When Al₃B₄N₇ (#160) is calculated with HSE06, the calculated lowest direct bandgap is 5.461 eV. We ran HISS on CuPdScY (#216) (remark: without LO-TO splitting) and found that its highest-frequency Γ mode without LO–TO splitting is 211 cm^-1. When LiNa₂As (#194) is calculated with PBEsol, the harmonic mean of the directional hole effective masses is 0.254 m_e, the G_VRH is 20.60 GPa, the E_VRH is 49.39 GPa, the elastic constant C11 is 61.04 GPa and the elastic constant C12 is 15.06 GPa. We ran PBEsol on Mn5Fe (P-62m) (remark: without LO-TO splitting) and found that its highest-frequency Γ mode without LO–TO splitting is 299 cm^-1. When In4PAsSb2 (R3m) is calculated with rev-vdW-DF2 (remark: doubtful: it includes the strain energy of another functional's geometry), the formation enthalpy is -0.10 eV per atom. We ran vdW-DF-cx on Zr₃S₄Se₂ (#8) (remark: doubtful: it includes the strain energy of another functional's geometry) and found that its formation enthalpy is -1.59 eV per atom. When IrPtSn4 (P4/mmm) (-0.8% biaxial strain in the (001) plane) is calculated with r2SCAN, the unit-cell parameter a is 4.501 angstrom, the c lattice constant is 6.476 angstrom, the D_calc is 10.91 g/cm^3, the average nearest-neighbor distance is 2.761 angstrom, the shortest Ir–neighbor distance in the first coordination shell is 2.756 angstrom and the distance from iridium to the furthest atom in its first coordination sphere is 2.756 angstrom. When BaSrV2O7 (C2) is calculated with PBEsol, the formation enthalpy is -2.82 eV per atom.